Computed values

Q: What does r2SCAN with spin–orbit coupling give for Rb<sub>3</sub>BiCd<sub>2</sub>O<sub>6</sub> (C2/m, #12)?
A: The valence spin splitting is 0.00 meV, the valence spin splitting coefficient α is 0.00 eV Å, the conduction spin splitting is 0.00 meV and the conduction spin splitting coefficient α is 0.00 eV Å.

Q: What does r2SCAN with spin–orbit coupling give for C<sub>16</sub>H<sub>17</sub>BrClNO<sub>2</sub> (P-1, #2)?
A: The valence spin splitting is 0.00 meV, the valence spin splitting coefficient α is 0.00 eV Å, the conduction spin splitting is 0.00 meV and the conduction spin splitting coefficient α is 0.00 eV Å.

Task: estimate the r2SCAN with spin–orbit coupling result for YBi2O4Br (P4/mmm).
Answer: valence spin splitting 0.00 meV, valence spin splitting coefficient α 0.00 eV Å, conduction spin splitting 0.00 meV and conduction spin splitting coefficient α 0.00 eV Å

Q: What does r2SCAN with spin–orbit coupling give for NaAgZrSe3 (P21/m, no. 11)?
A: The valence spin splitting is 0.00 meV, the valence spin splitting coefficient α is 0.00 eV Å, the conduction spin splitting is 0.00 meV and the conduction spin splitting coefficient α is 0.00 eV Å.

Task: estimate the r2SCAN with spin–orbit coupling result for Cs<sub>2</sub>AcIO<sub>6</sub> (R-3m, #166).
Answer: valence spin splitting 0.00 meV, valence spin splitting coefficient α 0.00 eV Å, conduction spin splitting 0.00 meV and conduction spin splitting coefficient α 0.00 eV Å

Task: estimate the r2SCAN with spin–orbit coupling result for Ca<sub>6</sub>GaN<sub>5</sub> (P6<sub>3</sub>/mcm, #193).
Answer: valence spin splitting 0.00 meV, valence spin splitting coefficient α 0.00 eV Å, conduction spin splitting 0.00 meV and conduction spin splitting coefficient α 0.00 eV Å

Task: estimate the r2SCAN with spin–orbit coupling result for SrBePaN3 (P21/m).
Answer: valence spin splitting 0.00 meV, valence spin splitting coefficient α 0.00 eV Å, conduction spin splitting 0.00 meV and conduction spin splitting coefficient α 0.00 eV Å

Task: estimate the r2SCAN with spin–orbit coupling result for Na<sub>2</sub>Mg(SO<sub>4</sub>)<sub>2</sub>·16H<sub>2</sub>O (P-1, #2).
Answer: valence spin splitting 0.00 meV, valence spin splitting coefficient α 0.00 eV Å, conduction spin splitting 0.00 meV and conduction spin splitting coefficient α 0.00 eV Å

Q: What does r2SCAN with spin–orbit coupling give for Cd<sub>2</sub>Si<sub>2</sub>As<sub>3</sub>P (C2, #5)?
A: The valence spin splitting is 8 meV, the valence spin splitting coefficient α is 0.30 eV Å, the conduction spin splitting is 0.00 meV and the conduction spin splitting coefficient α is 0.08 eV Å.

Q: What does r2SCAN with spin–orbit coupling give for disodium thiosulfate (P2<sub>1</sub>/c, #14)?
A: The valence spin splitting is 0.00 meV, the valence spin splitting coefficient α is 0.00 eV Å, the conduction spin splitting is 0.00 meV and the conduction spin splitting coefficient α is 0.00 eV Å.

Task: estimate the r2SCAN with spin–orbit coupling result for Sn2S3 (P21/m).
Answer: valence spin splitting 0.00 meV, valence spin splitting coefficient α 0.00 eV Å, conduction spin splitting 0.00 meV and conduction spin splitting coefficient α 0.00 eV Å

Q: What does r2SCAN with spin–orbit coupling give for potassium tetratitanate (C2/m, #12)?
A: The valence spin splitting is 0.00 meV, the valence spin splitting coefficient α is 0.00 eV Å, the conduction spin splitting is 0.00 meV and the conduction spin splitting coefficient α is 0.00 eV Å.

Q: What does r2SCAN with spin–orbit coupling give for BiHg<sub>4</sub>S<sub>2</sub>Cl<sub>5</sub> (P2<sub>1</sub>, #4)?
A: The valence spin splitting is 2 meV, the conduction spin splitting is 34 meV and the conduction spin splitting coefficient α is 0.18 eV Å.

Q: What does r2SCAN with spin–orbit coupling give for Rb<sub>2</sub>GaBS<sub>4</sub> (Fddd, #70)?
A: The valence spin splitting is 0.00 meV, the valence spin splitting coefficient α is 0.00 eV Å, the conduction spin splitting is 0.00 meV and the conduction spin splitting coefficient α is 0.00 eV Å.

Q: What does r2SCAN with spin–orbit coupling give for Na<sub>3</sub>Bi<sub>2</sub>ScS<sub>6</sub> (C2/m, #12)?
A: The valence spin splitting is 0.00 meV, the valence spin splitting coefficient α is 0.00 eV Å, the conduction spin splitting is 0.00 meV and the conduction spin splitting coefficient α is 0.00 eV Å.

Task: estimate the r2SCAN with spin–orbit coupling result for Sr<sub>4</sub>PtO<sub>6</sub> (R-3c, #167).
Answer: valence spin splitting 0.00 meV, valence spin splitting coefficient α 0.00 eV Å, conduction spin splitting 0.00 meV and conduction spin splitting coefficient α 0.00 eV Å